Calculated properties

| crystal | system | method | remark | result |
|---|---|---|---|---|
| the reaction MoF6* + SiI3* → MoF5* + SiFI3* on Si-terminated tetragonal MoSi2(112) | - | r2SCAN+rVV10//rev-vdW-DF2 | this method puts whole depositions too far uphill; an adsorbate has partly split | ΔE_rxn (species adsorbed separately) -0.92 eV |
| amorphous InGaZnO4 of low density (4.75 g/cm³) | Zn atom (bonded to 4 O at 1.89 to 2.07 Å), defect-free, quenched sample 7 | HSE06 on r2SCAN geometries | such values missed their lab check; a learned potential made the glass | ⁶⁷Zn NMR quadrupolar coupling parameter C_Q 24.9 MHz |